Compound; Symmetry; System; Theory; Remark; Result
Mn4IrCoSi2; P-4m2; Pt substituting for Ir, 1 in 4; PBEsol+DMFT; -; "highest long-lived on-site d-electron moment in the paramagnetic (PM) phase 2.858 μ_B; largest instantaneous d-electron local moment 3.160 μ_B"
BiSO; I4/mmm, #139; -; r2SCAN; -; "calculated max. energy gap near EF 0.649 eV; calculated energy gap between occupied and unoccupied states 0.649 eV"
NbNi2; P63/mmc; (10-10) surface, 4.1 Å film; SevenNet-0 (machine-learned potential); -; surface energy σ 1.9 J m⁻²
CsAg3F6; P1, #1; neutral V_F defect (site 5 of 6), 30 atoms per supercell, pure elements as reference; r2SCAN+D3(BJ); doubtful: it includes the strain energy of another functional's geometry; energy of formation 2.2 eV
In4Ga3AlSe8; P-42m; Cd substituting for In, 1 in 8; HSE06; -; DOS near EF (about ±0.4 eV) 0.089 states/eV per atom
Mg3AgIn; Pm-3m, #221; neutral Ag_In defect, 30-site supercell; TM; -; DOS near EF (about ±0.4 eV) 0.333 states/eV per atom
LiBa4B3N6; Im-3m, #229; -; PET-OMAD-S (machine-learned potential); -; formation energy from the elements -1.0 eV atom⁻¹
Sc3C2Sb; P6_3/mmc, #194; neutral Sb_Sc defect (3-fold site), 36 atoms per supercell, pure elements as reference; HSE06; doubtful: it includes the strain energy of another functional's geometry; energy of formation 2.2 eV